First-principles data

diamond cubic elemental silicon, Si–Ge complex (Siᵢ–Ge_{Si}), charge -1, spin 1/2, about Cs symmetry, nucleus: Si with 3 Si at 2.29 to 2.47 Å and 1 Ge at 2.50 Å, part of the defect, 2.5 Å from the atom with the most spin by HSE (remark: probably depends on the cell's size; sensitive to the k-mesh) => Voronoi atomic spin population ρ 0.122 electrons, s-orbital spin population in the atom's PAW sphere 0.002 electrons, p-orbital spin population in the atom's PAW sphere 0.046 electrons, d-projected spin magnetization within the atom's PAW sphere 0.001 electrons